Calculated properties

compound, space group, functional, remark, result
IrCd3O6, No. 148, DFT-r2SCAN, -, largest local moment 1.12 μB; magnetic polarization J 0.00 T; E(lowest non-FM order) − E(FM) -71 meV per magnetic atom
RuSr2IO6, No. 148, r²SCAN+rVV10, the magnetic order is undecided, largest local moment 1.42 μB; magnetic polarization J 0.08 T; E(lowest non-FM order) − E(FM) -104 meV per magnetic atom
Pb2Os5Na3, No. 164, DFT-r2SCAN, the magnetic order is undecided, largest local moment 0.16 μB; magnetic polarization J 0.00 T; magnitude of the spin polarisation of the Fermi-level density of states 0.00 %; E(lowest non-FM order) − E(FM) -2 meV per magnetic atom
NiMg3Sb, No. 160, r²SCAN+rVV10, the magnetic order is undecided, largest local moment 0.43 μB; magnetic polarization J 0.02 T; magnitude of the spin polarisation of the Fermi-level density of states 12 %; E(lowest non-FM order) − E(FM) 3 meV per magnetic atom
VCrTe4, No. 10, r²SCAN+rVV10, -, largest local moment 3.07 μB; magnetic polarization J 0.38 T; magnitude of the spin polarisation of the Fermi-level density of states 73 %; E(lowest non-FM order) − E(FM) 8 meV per magnetic atom
TiNbMn4Sb2, P4/mmm, DFT-r2SCAN, -, largest local moment 3.61 μB; magnetic polarization J 0.94 T; magnitude of the spin polarisation of the Fermi-level density of states 36 %
NiMgLa2O5, No. 11, r²SCAN+U, -, largest local moment 1.66 μB; magnetic polarization J 0.00 T; E(lowest non-FM order) − E(FM) -79 meV per magnetic atom
Co9S8, No. 225, DFT-r2SCAN, the magnetic order is undecided, largest local moment 0.29 μB; magnetic polarization J 0.00 T; magnitude of the spin polarisation of the Fermi-level density of states 0.00 %; E(lowest non-FM order) − E(FM) 0.0 meV per magnetic atom
YCr, P6/mmm, DFT-r2SCAN, -, largest local moment 2.84 μB; magnetic polarization J 0.00 T; magnitude of the spin polarisation of the Fermi-level density of states 0.00 %; E(lowest non-FM order) − E(FM) -351 meV per magnetic atom
IrCr6ScTe12, No. 162, DFT-r2SCAN, -, largest local moment 3.44 μB; magnetic polarization J 0.42 T; magnitude of the spin polarisation of the Fermi-level density of states 79 %; E(lowest non-FM order) − E(FM) 27 meV per magnetic atom
CrCu4Se5, No. 164, r²SCAN+rVV10, the magnetic order is undecided, largest local moment 2.94 μB; magnetic polarization J 0.17 T; magnitude of the spin polarisation of the Fermi-level density of states 8 %; E(lowest non-FM order) − E(FM) 1 meV per magnetic atom
Ti2OSe2, No. 164, r²SCAN+rVV10, the magnetic order is undecided, largest local moment 0.78 μB; magnetic polarization J 0.00 T; magnitude of the spin polarisation of the Fermi-level density of states 0.00 %; E(lowest non-FM order) − E(FM) -1 meV per magnetic atom
Fe2V3C2, No. 139, DFT-r2SCAN, -, largest local moment 2.05 μB; magnetic polarization J 0.48 T; magnitude of the spin polarisation of the Fermi-level density of states 82 %
In5Mn3O12, No. 187, DFT-r2SCAN, -, largest local moment 3.15 μB; magnetic polarization J 0.00 T; E(lowest non-FM order) − E(FM) -40 meV per magnetic atom
Ti2BiO5, No. 2, r²SCAN+U+rVV10, the magnetic order is undecided, largest local moment 0.15 μB; magnetic polarization J 0.00 T; magnitude of the spin polarisation of the Fermi-level density of states 0.00 %; E(lowest non-FM order) − E(FM) -1 meV per magnetic atom
Pd3Mn2Mg, No. 10, DFT-r2SCAN, -, largest local moment 4.15 μB; magnetic polarization J 0.00 T; magnitude of the spin polarisation of the Fermi-level density of states 0.00 %; E(lowest non-FM order) − E(FM) -104 meV per magnetic atom
MgCrC2O6, No. 5, r²SCAN+U+rVV10, -, largest local moment 3.15 μB; magnetic polarization J 0.00 T; E(lowest non-FM order) − E(FM) -1 meV per magnetic atom
PdCuO2, No. 131, r²SCAN+U, -, largest local moment 0.62 μB; magnetic polarization J 0.00 T; E(lowest non-FM order) − E(FM) -52.2 meV per magnetic atom
YScMnNiIr, Pnma, DFT-r2SCAN, -, largest local moment 3.66 μB; magnetic polarization J 0.00 T; magnitude of the spin polarisation of the Fermi-level density of states 0.00 %; E(lowest non-FM order) − E(FM) -73 meV per magnetic atom
Ti2CrN3, No. 71, DFT-PBEsol, -, largest local moment 1.76 μB; magnetic polarization J 0.39 T; magnitude of the spin polarisation of the Fermi-level density of states 21 %; E(lowest non-FM order) − E(FM) 18 meV per magnetic atom
ThFeN2, No. 123, DFT-r2SCAN, -, largest local moment 2.46 μB; magnetic polarization J 0.61 T; magnitude of the spin polarisation of the Fermi-level density of states 38 %; E(lowest non-FM order) − E(FM) 23 meV per magnetic atom
MnCs2Cl6, No. 225, r²SCAN+U+rVV10, -, largest local moment 3.17 μB; magnetic polarization J 0.00 T; E(lowest non-FM order) − E(FM) -2 meV per magnetic atom
Ca2Ge2O8, No. 1, DFT-r2SCAN, the magnetic order is undecided, largest local moment 0.58 μB; magnetic polarization J 0.05 T
ZrSc3N, No. 129, DFT-r2SCAN, the magnetic order is undecided, largest local moment 0.09 μB; magnetic polarization J 0.05 T; magnitude of the spin polarisation of the Fermi-level density of states 9 %; E(lowest non-FM order) − E(FM) 1 meV per magnetic atom
Fe10ZnLi9Se12S8, No. 82, r²SCAN+U+rVV10, -, largest local moment 3.70 μB; magnetic polarization J 0.01 T; E(lowest non-FM order) − E(FM) -277 meV per magnetic atom
TmTe, No. 109, DFT-r2SCAN, 4f moments left out, largest local moment 0.26 μB; magnetic polarization J 0.00 T; magnitude of the spin polarisation of the Fermi-level density of states 0.00 %; E(lowest non-FM order) − E(FM) -14 meV per magnetic atom
In2CuGeO6, No. 11, DFT-r2SCAN, the magnetic order is undecided, largest local moment 0.66 μB; magnetic polarization J 0.03 T; E(lowest non-FM order) − E(FM) -8 meV per magnetic atom
SnAlMn4Ge, No. 99, DFT-r2SCAN, the magnetic order is undecided, largest local moment 4.07 μB; magnetic polarization J 0.41 T; magnitude of the spin polarisation of the Fermi-level density of states 4 %; E(lowest non-FM order) − E(FM) -46 meV per magnetic atom
NiBF6, No. 1, r²SCAN+U, the magnetic order is undecided, largest local moment 1.75 μB; magnetic polarization J 0.11 T; E(lowest non-FM order) − E(FM) 0.0 meV per magnetic atom
ScFeGeSe5, No. 2, r²SCAN+rVV10, -, largest local moment 3.54 μB; magnetic polarization J 0.00 T; magnitude of the spin polarisation of the Fermi-level density of states 0.00 %; E(lowest non-FM order) − E(FM) -90 meV per magnetic atom
In11Ni2Co5, No. 5, DFT-r2SCAN, the magnetic order is undecided, largest local moment 1.74 μB; magnetic polarization J 0.07 T; magnitude of the spin polarisation of the Fermi-level density of states 8 %; E(lowest non-FM order) − E(FM) -1 meV per magnetic atom
Fe2MnB2, No. 127, DFT-r2SCAN, -, largest local moment 2.85 μB; magnetic polarization J 1.82 T; magnitude of the spin polarisation of the Fermi-level density of states 71 %; E(lowest non-FM order) − E(FM) 103 meV per magnetic atom